| Formula | Symmetry | Method | Remark | Highest optical phonon frequency at Γ [cm^-1] |
|---|---|---|---|---|
| monoclinic Cs<sub>2</sub>ScInTe<sub>4</sub> | C2, no. 5 | PET-OMat-S (machine-learned potential) | without LO-TO splitting | 250 |